DFT results

Within DFT-r2SCAN, monoclinic ordered HfGe0.5Si0.5O4 [P2/m, no. 10] is found to have a mean distance from the Ge site to its 6 nearest neighbours of 1.921 Å.